## TiRuSi, (001) film, about 7 Å thick (on the ordered crystal's own axes)
PBEsol results
mean density of states in a window of roughly ±0.2 eV centred on E_F: 0.996 states/eV per atom

## tetragonal Ru-Fe-Ni compound RuFe2Ni (P4/mmm, no. 123), (1 1 0) facet, 4.2 Å thick film
r2SCAN results
mean density of states in a window of roughly ±0.2 eV centred on E_F: 0.785 states/eV per atom
spin polarization P close to the Fermi level: -29.81 %
largest single-site spin moment (m_max): 3.257 μB

## monoclinic ordered Sn0.2Ge0.8 (C2/m, no. 12)
r2SCAN results
remark: doubtful
mean density of states in a window of roughly ±0.2 eV centred on E_F: 0.022 states/eV per atom

## hcp technetium, (0001) facet, 8.8 Å thick film
PBE results
mean density of states in a window of roughly ±0.2 eV centred on E_F: 0.726 states/eV per atom

## hexagonal rubidium graphite (P6/mmm, no. 191), (10-10) facet, 17.2 Å thick film
PBE results
mean density of states in a window of roughly ±0.2 eV centred on E_F: 0.376 states/eV per atom

## trigonal palladium ditelluride (P-3m1, no. 164), (10-10) facet, 17.6 Å thick film
PBEsol results
mean density of states in a window of roughly ±0.2 eV centred on E_F: 0.445 states/eV per atom

## MnP-type nickel monogermanide, (0 0 1) facet, 8.6 Å thick film
revPBE results
mean density of states in a window of roughly ±0.2 eV centred on E_F: 0.484 states/eV per atom

## hexagonal Ba-Cu compound BaCu (P63/mmc, no. 194)
PBE results
mean density of states in a window of roughly ±0.2 eV centred on E_F: 0.659 states/eV per atom

## CoNiSi2 (P21), (001) surface, 8.9 Å film
revPBE results
mean density of states in a window of roughly ±0.2 eV centred on E_F: 0.503 states/eV per atom

## NiCu5 (C2/m), (010) surface, 5.4 Å film
PBE results
remark: doubtful
mean density of states in a window of roughly ±0.2 eV centred on E_F: 0.432 states/eV per atom

## FeSe (P4/nmm), sheet, 3 layers
LDA results
remark: doubtful
mean density of states in a window of roughly ±0.2 eV centred on E_F: 0.736 states/eV per atom

## alpha-PdBi2, (0 0 1) facet, 5.6 Å thick film
r2SCAN results
mean density of states in a window of roughly ±0.2 eV centred on E_F: 0.528 states/eV per atom

## cubic Tl2WCl6 (thallium tungsten chloride) (Fm-3m, no. 225), (1 1 1) facet, 11.6 Å thick film
LDA results
mean density of states in a window of roughly ±0.2 eV centred on E_F: 1.213 states/eV per atom

## rutile tungsten(IV) oxide
PBE results
mean density of states in a window of roughly ±0.2 eV centred on E_F: 0.302 states/eV per atom

## monoclinic Zr2Ti2NbN5 (zirconium titanium niobium nitride) (C2/m, no. 12)
PBEsol results
mean density of states in a window of roughly ±0.2 eV centred on E_F: 0.383 states/eV per atom

## ZrTiC2 (Pmmn), (010) surface, 9.0 Å film
PBEsol results
mean density of states in a window of roughly ±0.2 eV centred on E_F: 0.161 states/eV per atom

## Co3Al4 (C2/m), (001) surface, 13.5 Å film
WC results
mean density of states in a window of roughly ±0.2 eV centred on E_F: 0.973 states/eV per atom

## rhombohedral PbSi3C3Sn (R3m, no. 160), free-standing 2D crystal, 2-layer
rev-vdW-DF2 results
mean density of states in a window of roughly ±0.2 eV centred on E_F: 0.230 states/eV per atom

## titanium, (0001)-oriented film, about 12 Å thick, with aluminum in place of the outermost titanium
PBEsol results
mean density of states in a window of roughly ±0.2 eV centred on E_F: 0.727 states/eV per atom

## W3Ge2Si4, (100)-oriented film, film thickness ca. 12 Å, Miller indices {112} in the underlying tetragonal lattice, Pt substitution at the outermost Si positions
PBE results
mean density of states in a window of roughly ±0.2 eV centred on E_F: 0.545 states/eV per atom

## delta′-NbN (P63/mmc), (10-10) surface, 5.2 Å film
BLYP results
mean density of states in a window of roughly ±0.2 eV centred on E_F: 0.770 states/eV per atom

## trigonal silicon ditelluride (P-3m1, no. 164), free-standing 2D crystal, 5-layer
PBE+D3(BJ) results
mean density of states in a window of roughly ±0.2 eV centred on E_F: 0.472 states/eV per atom

## fluorite-type CuAl2, (1 1 0) facet, 6.1 Å thick film
PBEsol+D3(BJ) results
mean density of states in a window of roughly ±0.2 eV centred on E_F: 0.429 states/eV per atom

## WMo6 (C2/m)
PBEsol results
mean density of states in a window of roughly ±0.2 eV centred on E_F: 0.578 states/eV per atom

## orthorhombic TaWN2 (tantalum tungsten nitride) (Pmn21, no. 31), (1 0 0) facet, 7.6 Å thick film
r2SCAN results
mean density of states in a window of roughly ±0.2 eV centred on E_F: 0.367 states/eV per atom

## orthorhombic ordered MoGe0.5Si1.5 (Amm2, no. 38), (0 1 0) facet, 6.8 Å thick film
PBEsol results
mean density of states in a window of roughly ±0.2 eV centred on E_F: 0.625 states/eV per atom

## monoclinic HfTaSe4 (hafnium tantalum selenide) (P2/m, no. 10)
PBE+D3(BJ) results
mean density of states in a window of roughly ±0.2 eV centred on E_F: 0.355 states/eV per atom

## tetragonal SnCuO2 (tin copper oxide) (P4mm, no. 99)
LDA results
remark: doubtful: it relaxed to a cell whose proportions differ from the given one's by over 8%
mean density of states in a window of roughly ±0.2 eV centred on E_F: 0.470 states/eV per atom
avg. Fermi velocity v_F: 3.307 10⁵ m/s

## monoclinic HfNbSe2Te2 (P2/m, no. 10), free-standing 2D crystal, 1-layer slab
LDA results
mean density of states in a window of roughly ±0.2 eV centred on E_F: 0.547 states/eV per atom

## trigonal GeSi4C (P3m1, no. 156), (11-20) facet, 7.3 Å thick film
PBEsol results
mean density of states in a window of roughly ±0.2 eV centred on E_F: 0.213 states/eV per atom

## HfSTe (P63mc), sheet, 4 layers
PBE results
remark: doubtful
mean density of states in a window of roughly ±0.2 eV centred on E_F: 0.297 states/eV per atom

## orthorhombic PdNiGe2 (palladium nickel germanide) (Pmn21, no. 31), (1 0 0) facet, 3.5 Å thick film
r2SCAN results
mean density of states in a window of roughly ±0.2 eV centred on E_F: 0.614 states/eV per atom